First-principles data

Formula	Space group	System	Theory	Remark	Result
NaCaP	F-43m	-	HLE16	-	theoretical energy band gap 3.02 eV
Zn2Cd3SSe4	Imm2	-0.75% biaxial strain parallel to (001)	PBEsol	-	lowest optical phonon frequency at Γ (imaginary shown as negative) 35.81 cm-1
Hg5Se4Te	R3m	-	TM	doubtful: it includes the strain energy of another functional's geometry	E_form -0.10 eV/atom
CoNi2InSb	P3m1	-	r2SCAN	-	resistivity ρ at 300 K 17.9 μΩ cm